According to r²SCAN+rVV10, the reaction Ge-H* + Ta(NMe2)5 → Ge-NMe2* + TaH(NMe2)4 (ligand's swap with surface hydrogen) on H-terminated Ge(100)-(2×1) with one H per dimer atom (cell cross-section 1.28 nm² parallel to the surface) has a ΔZPE_ads before reaction of 0.01 eV and a ZPE(separated products) − ZPE(separated reactants) of 0.01 eV.
According to harmonic transition-state theory on RPBE//rev-vdW-DF2, the reaction Rh(cod)(Cp)* + O* → Rh(cyclo[CCHCHCHCH])(cod)* + OH* on Rh(100) (cod: 1,5-cyclooctadiene) (remark: an adsorbate's ring lies on the surface, and has nearly left its metal) has a log₁₀(k_−1/s⁻¹), reverse step, per site with θ = 1 for each reacting adsorbate, T = 300 °C of -5.4.
According to DFT-HSE06, one F atom replacing one O atom in a-InGaZnO₄ at a reduced density of 5.24 g/cm³ (O site, d(O–Zn) = 2.02, 2.04 Å and d(O–In) = 2.22, 2.23 Å in the pristine structure) (remark: a learned potential made the glass; not checked against measurements; one site in one model) has a Fermi level, counted upwards from the conduction band minimum, at which the ion takes two electrons and parts into a neutral O vacancy and a distant ion (charge +1) of 0.65 eV.
At the ωB97M-V//ωB97X-D3(BJ) level, the gas-phase protolysis Ir(EtCp)(CO)2 + HCl → IrCl(CO)2 + EtCpH (EtCpH: 1-ethylcyclopentadiene) (remark: this method missed its lab check on activation energies; a lower saddle may exist) shows a H(TS) − H(separated reactants) at 298 K on the singlet (S = 0) surface of 122.5 kJ mol⁻¹.
According to DFT-PBEsol, the band of the symmetric N-H stretch of NH2 bonded to Hf (the lower in wavenumber of 2 such; one mode per cell) at the reacting site after the step N-HfCl2(NH2)* + NH3 → N-HfCl(NH2)2* + HCl (earlier: HfCl4 binds at N-H and loses Cl as HCl, then NH3 replaces the grafted group's Cl with NH2, releasing HCl) on β-Si₃N₄(0001) surface terminated with 6.0 NH₂ and 6.0 NH per nm² (cell covering 1.5 square nanometres) (remark: such values missed their lab check in r2SCAN+rVV10; the product may have lower forms) has a ν̃_harm of 3344 cm⁻¹.
According to ωB97M-V/SMD//B3LYP-D4, the aqueous Si-N bond scission in Si(OSiH₃)₂(NH₂)-NHSiH₃, a silicon oxynitride cluster, by HF in the presence of HCl (extra explicit H2O: 3, etchant: 1 mol/L, preassociated, mechanism: associative) (remark: this method missed its lab check) has an E_elec(RC) rel. to isolated reactants of -86.0 kJ mol⁻¹, an electronic energy of TS1 (Si–F bond formation and H transfer) relative to the separated reactants of -83.8 kJ mol⁻¹, a relative electronic energy of the first intermediate (adduct, separated reactants = 0) of -134.6 kJ mol⁻¹, an electronic energy change from the isolated reactants to transition state 2 (hydrogen transfer) of -118.6 kJ mol⁻¹, an E_elec rel. to isolated reactants (2nd intermediate, adduct) of -142.3 kJ mol⁻¹ and an electronic energy of TS3 (Si–O bond formation) relative to separated reactants of -134.8 kJ mol⁻¹.
According to DD-r²SCAN, a vacancy–vacancy defect pair (v_F–v_F) in cubic CaF₂ (ground-state structure at each charge state q) (remark: the supercell may bias an open shell's anisotropy; not checked against measurements) has a lowest diagonal component of the elastic dipole tensor in its principal axes, for charge state -1 and a Fermi level at the valence band edge (positive if it swells the crystal) of 4.9 eV, a P_2 (principal elastic dipole components ordered P_1 ≤ P_2 ≤ P_3, positive = expansive), q = -1, E_F = E_VBM of 5.0 eV and a largest principal value of the elastic dipole tensor in charge state -1 with the Fermi level at the VBM (positive for lattice expansion) of 6.6 eV.
At the DD-r²SCAN + one-dimensional multiphonon theory with HSE06 coupling level, a gallium–gallium defect pair (Ga_Si–Ga_Si) in c-Si (μ_tot(q = 0) = 0 μB, μ_tot(q = -1) = 1 μB) (remark: from an extrapolated curve; such values missed their lab check badly, and real capture can be far faster) shows an electron trapping cross-section at 300 K, direct multiphonon mechanism, trap charge 0 before capture of 6.6e-17 cm².
According to rev-vdW-DF2, Si₃H₈* → SiH₃SiH₂* + SiH₃* on the (110) face of CsCl-type RuSi, Ru/Si-terminated, with an Si precoverage of 14.4 per nm² (0.97 nm² of surface per periodic cell) (remark: this method missed its lab check on clean surfaces' barriers; the clean surface was searched harder than the layer; it binds differently on the clean surface) has a change in apparent activation energy relative to the clean surface, both measured from the gas phase of 3.24 eV.
At the r²SCAN-D4/SMD//B3LYP-D4 level, the wet-etch step cleaving the Ge-H bond of GeH₂(GeH₃)-H (Ge cluster model) with OH⁻ and N(CH₃)₄⁺ in water (3 extra explicit H2O, [preassociated etchant] = 1 M, direct route, no adduct) (remark: this method missed its lab check; no saddle was found, so a constrained structure stands in for it) shows a free energy of TS1 (forming Ge-O, breaking Ge-H) relative to isolated reactants at 25 °C of 117.2 kJ mol⁻¹.
At the ωB97M-V/SMD//B3LYP-D4 level, the reaction of aqueous OH⁻ with Si(SiH₃)₃-Cl (a cluster model of Si after halogen etching) that breaks the Si-Cl bond (4 added explicit waters, c(etchant) = 1 mol/L, along the associative path) (remark: this method missed its lab check; the change with temperature is unreliable; rough, as its top isn't a saddle) shows an overall free-energy barrier ΔG‡ (80 °C, largest climb from the reactants or any earlier minimum) of 39.1 kJ mol⁻¹ and a per-bond log10 TST rate (rate in s⁻¹) for 1 M etchant at T = 80 °C of 7.1.
At the DFT-PBEsol level, the band of the symmetric Si-C stretch of CH3 bonded to Si (one mode per cell) at the reacting site after the step SiMe2(NMe2)2 → SiMe2(NMe2)* + NMe2* on bare monoclinic HfO2(-111) (1.3 nm² cell) (remark: not checked against measurements; the product may have lower forms; rough, from few k-points) shows an in-plane IR intensity per cell (x + y) of 51 km/mol.
According to G0W0@ωB97X-D3(BJ)//ωB97X-D3(BJ), gaseous Cr(CO)4(N2) (name: tetracarbonyl(dinitrogen)chromium) (remark: not checked against measurements) has a binding energy of occupied level 1, counted from the highest, with levels of like energy grouped of 7.7 eV, a binding energy of occupied level 2, counted from the highest, with levels of like energy grouped of 7.9 eV, a binding energy of occupied level 3, counted from the highest, with levels of like energy grouped of 14.0 eV, a binding energy of occupied level 4, counted from the highest, with levels of like energy grouped of 14.0 eV, a binding energy of occupied level 5, counted from the highest, with levels of like energy grouped of 15.1 eV and a binding energy of occupied level 6, counted from the highest, with levels of like energy grouped of 15.5 eV.
At the LAK on r²SCAN geometries level, an O atom (bonded to 1 In and 2 Ga; 3.36 Å from the defect) at interstitial H (charge +1; as a hydroxyl; nearest metals Ga at 2.5 Å, In at 2.7 Å, In at 2.7 Å, Ga at 2.8 Å and In at 3.1 Å) in amorphous InGaO_x (In/Ga = 1/1) (remark: such values missed their lab check; a learned potential made the glass) shows a ¹⁷O quadrupole coupling C_Q (eQV_zz/h) of 4.64 MHz.
At the r²SCAN+rVV10 level, a bilayer of GaSe-type Ga2SeTe (Te-Ga-Ga-Se from the bottom) on SnSe2 in AbC AccA stacking (stacking notation starts at the bottom, capitals mark anions, common in-plane lattice imposed on the layers) (remark: not checked against measurements; rough, as the gap is nearly or fully closed) shows a perpendicular distance between facing atomic planes of neighbouring layers of 3.313 angstrom, a ΔV (top vacuum − bottom vacuum) of -154.5 mV, an interlayer shear mode of rigid layers of 14.9 cm⁻¹, an interlayer breathing frequency ω_LB in the rigid-layer model of 24.7 cm⁻¹ and a Δn_e transferred from the lower to the upper layer of -5.87 ×10¹² cm⁻².
According to rev-vdW-DF2 with HSE06 band edges, Ag on Mg's site in MgZnO2 (Pmc21) (an ordered alloy, with the pure elements as reservoirs) (remark: not checked against measurements) has a formation energy ΔE_f with the Fermi level at the center of the bandgap of 6.66 eV and a most stable charge state with the Fermi level at midgap of 0.00 e.
At the DFT-r2SCAN level, the Ti-C pair (Ti on Al's site and interstitial C) in RuAl (Pm-3m) (CsCl type structure, 108-site supercell, 4.52 Å apart, sharing 1 host neighbour, C beside 2 Al and 4 Ru) shows a shortest C-Al interatomic distance of 1.92 angstrom.
At the DFT-r2SCAN level, polar orthorhombic (Pca21) ZrO2 with Be on 3.12% of the cation sites and compensating vacancies on 1.56% of the O sites (clamped to the polar phase's (001) plane at -2% biaxial strain, in its own lowest orientation, one quasi-random Zr31BeO63 cell) (remark: not checked against measurements) shows an energy difference from the polar Pca2_1 film, E − E_film(Pca2_1) of -17.7 meV per formula unit.
According to r²SCAN+rVV10, rock salt Al0.67Sc0.33N with As on 8.33% of the anion sites (unstressed, disorder represented by a single Al₃₂Sc₁₆N₄₄As₄ quasirandom cell) (remark: the same calculation in HSE06 missed its lab check) has a theoretical bandgap energy (counting any defect levels) of 0.58 eV.
According to r²SCAN-D4//ωB97X-D3(BJ), the silyl-transfer reaction WOCl₄ + Si₂Cl₆ → WO(SiCl₃)Cl₃ + SiCl₄ in the gas phase (remark: not checked against measurements) has a H(TS) − H(separated reactants) at 298 K on the singlet (S = 0) surface of 198.2 kJ mol⁻¹.
At the DFT-r2SCAN level, an In atom (with a share of the trapped electrons; neighbours O at 2.16, 2.17, 2.22 and 2.34 Å; nearest metal Zn at 2.80 Å; 1.85 Å from the defect) at an O vacancy holding one H (charge -1; as H on metal; the missing O was bonded to 2 In and 2 Zn; nearest metals In at 1.9 Å, Zn at 2.1 Å, Zn at 2.1 Å, In at 2.2 Å and Zn at 3.5 Å) in amorphous InZnO_x (In/Zn = 1/2) (remark: a learned potential made the glass; it may ionize in a larger cell; metals trap two of the electrons, and in HSE06 such forms are almost never as stable as charge +1) shows a change in s-orbital occupation in the atomic sphere relative to the same atom in the defect-free structure of 0.12.
According to BEEF-vdW on rev-vdW-DF2 geometries, an ordered monolayer of the phosphonic acid C12H24F3O3P (R-PO(OH)2 → RPO3H* + H*, R = 12,12,12-trifluorododecyl, H* on a surface anion) on clean (101) facet of anatase-phase TiO₂ (1-molecule cell, 2.58 molecules/nm²) (remark: not checked against measurements) has a reaction energy per molecule relative to the uncoated surface and gas-phase molecules (negative = favorable) of -2.55 eV.
According to PBE0-D3(BJ)/SMD//B3LYP-D4 with 12 explicit outer waters, the conversion of [Sn(H₃SiO₄)(OH)₃(H₂O)₂] to [Sn(H₃SiO₄)₂(OH)₂(H₂O)₂] in water with uptake of H₄SiO₄ and release of H₂O (ligand, in any protonation state: silicate) (remark: not checked against measurements, and ωB97M-V/SMD's mean absolute error on binding constants is 2.5 log units) has a common logarithm of the reaction equilibrium constant at 25 °C of 2.4.
According to DFT-HSE06, a boron atom occupying a carbon lattice site adjacent to a vanadium atom occupying a silicon lattice site in 4H-SiC (ground-state structure at each charge state q) (remark: the pair may not be bound; not checked against measurements) has a variation in defect formation energy with Fermi level at the top of the valence band, charge state -2, isotropic volume change of -1.5% of 238 meV, a variation in defect formation energy with Fermi level at the top of the valence band, charge state -2, isotropic volume change of +1.5% of -236 meV, a strain-induced shift in formation energy under -2% in-plane biaxial strain on (001), q = -2, E_F = E_VBM of 586 meV, a strain-induced shift in formation energy under +2% in-plane biaxial strain on (001), q = -2, E_F = E_VBM of -936 meV, a formation energy at -1% strain under [100] uniaxial stress relative to the unstrained crystal, charge state -2, energetically most favourable orientation, Fermi level at the valence band maximum of 10 meV and a formation energy at +1% strain under [100] uniaxial stress relative to the unstrained crystal, charge state -2, energetically most favourable orientation, Fermi level at the valence band maximum of -225 meV.